DFT results

With r2SCAN, we obtain for Sc8CP3S4 in R-3m a S 3p electron count per atom (filled states) of 4.8 and a sulfur 3p band centre (filled states only, Fermi level at zero) of -4.97 eV.
Calculations on SrRuRhSb₂ in I4̄m2 with r2SCAN yield an E_f of -0.62 eV per atom.
With r2SCAN, we obtain for CuV₄S₈ in F4̄3m a shortest Cu–S bond length of 2.24 Å and a shortest V–S bond length of 2.32 Å.
With r2SCAN, we obtain for BaInSiH in P3m1 an E_f of -0.47 eV per atom.
Calculations on IrBr₃ in C2/m with r²SCAN+rVV10 yield an average Ir Bader charge of 0.68 e and an average Br Bader charge of -0.23 e.
Calculations on V3W4Cr in P4/mmm with r2SCAN yield a shortest W–Cr bond length of 2.62 Å and a shortest V–W bond length of 2.64 Å.
With HSE06, we obtain for LiLaGeO₄ in Pbcn a calculated minimum direct energy gap of 6.22 eV and a bandgap calculated with spin–orbit coupling (SOC) of 6.23 eV.
Calculations on Er₂FeSi₂ in C2/m with r2SCAN yield a total magnetic moment μ_tot excluding 4f electrons of 0.00 μB per formula unit.
With r2SCAN, we obtain for ZrPtCuIn in F4̄3m a N_4d(EF) of Zr in states/(eV·Zr atom) of 0.70, a N_5d(EF) of Pt in states/(eV·Pt atom) of 0.17, a N_3d(EF) of Cu in states/(eV·Cu atom) of 0.14, a N_5s(EF) of In in states/(eV·In atom) of 0.011 and a N_5p(EF) of In in states/(eV·In atom) of 0.23.
With r²SCAN+rVV10, we obtain for YI₄ in C2/m a calculated energy gap of 1.58 eV.
With r2SCAN, we obtain for ScZrMnCo₃ in R3m a mean imaginary part of the interband dielectric function from 800 to 2500 nm of 44.
With HSE06, we obtain for Ba₂CaOsN₄ in Pmmn a calculated minimum direct energy gap of 1.10 eV, a bandgap calculated with spin–orbit coupling (SOC) of 1.11 eV and a calculated direct band gap with SOC of 1.18 eV.
With r2SCAN, we obtain for Hf₂TaRu₅B₂ in P4/mbm a N_5d(EF) of Hf in states/(eV·Hf atom) of 0.24, a N_5d(EF) of Ta in states/(eV·Ta atom) of 0.18, a N_4d(EF) of Ru in states/(eV·Ru atom) of 0.30 and a N_2p(EF) of B in states/(eV·B atom) of 0.12.
With r2SCAN, we obtain for Ca₂Ag₂In in C2/c an elastic constant C46 of 2.6 GPa.
With r²SCAN+rVV10, we obtain for AlSAt in Pca2₁ an average Al Bader charge of 2.27 e, an average S Bader charge of -1.61 e and an average At Bader charge of -0.66 e.
With r²SCAN + spin-orbit coupling, we obtain for Ra₃Bi₂O₆ in I4/mmm a valence-band spin-splitting energy of 0.00 meV, a spin-splitting parameter α of the valence band of 0.00 eV Å, a CB spin splitting of 0.00 meV and a conduction-band spin-splitting coefficient α of 0.00 eV Å.